First-principles data

[revM11] BeIn2SiN4 (I-42m): computed smallest direct gap = 8.126 eV
[HSE06 hybrid DFT] indium hafnium oxide In₂HfO₅ (Cmcm): computed smallest direct gap = 4.163 eV, hole mass (harmonic mean over directions) = 1.401 m_e
[AM05] titanium tin sulfide TiSnS₄ (P222₁): computed smallest direct gap = 1.627 eV
[GW (G0W0 from PBE)] Rb3BiSe4 (I-43m): computed smallest direct gap = 2.171 eV
[DD-r2SCANH] cubic CdS (F-43m), [111] axis strained uniaxially by +2.4%: computed smallest direct gap = 2.532 eV; vs expt.: unstrained CdS (sphalerite, F-43m): band gap 2.42 eV (298 K)
[sX-LDA] Hf₂N₂S (Immm), uniaxial ε_[010] = -3.6%, ε_⊥ = 0: computed smallest direct gap = 2.807 eV
[r2SCAN meta-GGA] Mg2SrBr6 (P-62m): computed smallest direct gap = 2.965 eV
[r2SCAN+rVV10] PbLa2TiO6 (P21/c): computed smallest direct gap = 2.308 eV
[DFT-LDA] KNaTeBr₆ (P312), uniaxial ε_[11-20] = +1%, ε_⊥ = 0: computed smallest direct gap = 2.447 eV
[rev-vdW-DF2] Sn₂Zn₂S₂TeSe (Pm): computed smallest direct gap = 0.876 eV
[HSEsol] InBN₂ (P-4m2), P = 1.5 GPa: computed smallest direct gap = 1.966 eV
[HSE06 hybrid DFT] scandium telluride Sc₂Te₃ (R-3c): computed smallest direct gap = 1.175 eV